1. bare β-Ga2O3(010), surface Ga atom (bonded to 4 O; 1.8 Å below the adsorbate-free surface's top heavy atom) beside reacted Si2Cl6 (split into Cl4Si2 (on O) and 2 × Cl (on Ga)), coverage 0.73 per nm²: r2SCAN ΔSCF on r2SCAN+rVV10 geometries (remark: its lab check passed, but had no case like this; the surface is metastable, as it has a lower form; its calibration, in a metal, may not carry over; other products may be lower) Ga 2p3/2 binding energy (referenced to the vacuum level of the adsorbate-free surface, calibrated to one measured line) 1123.98 eV